Computed values

Compound & System & Method & Remark & Defect-induced shift of the O K-edge XANES centroid for the same atom (mean of the 4 sites with 1 In + 2 Ga coordination) [eV] & ΔE$_{centroid}$(O K-edge), defect minus pristine at the same atom, mean of 7 sites bonded to 1 In, 1 Ga and 1 Zn [eV] \\
\hline
low-density amorphous structure of InGaZnO$_{4}$ at 5.53 grams per cubic centimetre & O atom (of those within 4 Å) whose 1s level changes most at an O vacancy (charge 0) & r²SCAN with a full core hole & such values missed their lab check; a learned potential made the glass; some sites may ionize in a larger cell; some sites include a lasting rearrangement of the glass & 0.04 & 0.00 \\